Within SG4, Ni2Mo2AgCu3 (space group P4mm) is found to have a density of states within about 0.2 eV of the Fermi energy of 0.726 states/eV per atom.

PtTa2S4Se2 (space group C2/m, #12) (at a pressure of 1.5 GPa) was studied in r2SCAN+D3(BJ), where its distance from Ta to its farthest first-shell neighbor equals 2.610 Å and its dilatation ΔV/V equals -3.467 %.

NbW6Al (space group R-3m) was studied in PET-OMat-S (machine-learned potential), where its average volume per atom equals 16.2 Å3/atom.

Within r²SCAN, C4Si (space group R3m, #160) (under uniaxial strain of -2.4% in the [0001] direction) is found to have a computed direct gap E_g,dir of 3.755 eV.